Calculated properties

| Crystal | Symmetry | Functional | Average electron effective mass [m₀] |
|---|---|---|---|
| ordered CsTa0.5Nb0.5O3 | No. 38 | SOGGA | 0.83 |